First-principles data

With HISS+SOC, we obtain for trigonal Mo4CuAl3 (P3m1) (lattice fixed to that of Ti4CuAl3) a N(E) within ~0.2 eV of E_F of 0.553 states/eV per atom.
With DFT (LDA), we obtain for orthorhombic ZrMoN (Pmn2_1) (lattice fixed to that of TiMoN) a N(E) within ~0.2 eV of E_F of 0.489 states/eV per atom.
Calculations on tetragonal ordered In0.2Ga0.8Bi (I-4m2) with DFT (r2SCAN) yield a N(E) within ~0.2 eV of E_F of 0.074 states/eV per atom.
Calculations on ZnNbCu4 (F-43m) (on the lattice of MgNbCu4) with WC yield a N(E) within ~0.2 eV of E_F of 0.886 states/eV per atom.
Calculations on HfTi3CN (Amm2) with HISS yield a N(E) within ~0.2 eV of E_F of 0.360 states/eV per atom.
Calculations on InAl3N2As2 (Cm) with DFT (LDA) yield a N(E) within ~0.2 eV of E_F of 0.114 states/eV per atom.
Calculations on WFe3Si2 (P4/mmm) with hybrid DFT (HSE06) yield a N(E) within ~0.2 eV of E_F of 0.258 states/eV per atom.
Calculations on cubic CaPdBi (F-43m) with DFT (LDA) yield a N(E) within ~0.2 eV of E_F of 0.698 states/eV per atom, an average band velocity magnitude at E_F of 4.775 10⁵ m/s, a Voigt–Reuss–Hill shear modulus of 28.24 GPa, a modulus of elasticity (Hill average) of 74.98 GPa, an elastic stiffness c11 of 122.1 GPa and an elastic stiffness c12 of 47.67 GPa.
With DFT (LDA), we obtain for tetragonal SrAuCuSi2 (I-4m2) (-1.6% axial strain in the [001] direction) a N(E) within ~0.2 eV of E_F of 0.320 states/eV per atom.
With AM05, we obtain for rhombohedral LaAuGa2 (R-3m) ((0001)-plane biaxial strain: +1.5%) a N(E) within ~0.2 eV of E_F of 0.462 states/eV per atom, an average band velocity magnitude at E_F of 5.362 10⁵ m/s, a strain energy per atom of 4.597 meV/atom and an average in-plane stress (tensile positive) of 2.430 GPa.
Calculations on tetragonal Hf2MnRh (P4/mmm) with hybrid DFT (HSE06) yield a N(E) within ~0.2 eV of E_F of 0.216 states/eV per atom and an average band velocity magnitude at E_F of 4.731 10⁵ m/s.
With DFT (r2SCAN), we obtain for cubic Ca3MgO (Pm-3m) (lattice fixed to that of Ba3MgO) a N(E) within ~0.2 eV of E_F of 0.516 states/eV per atom, a directionally averaged bare plasma frequency of 3.759 eV and a ⟨ρλ⟩ (orientational average) of 21.60 10⁻¹⁶ Ω m².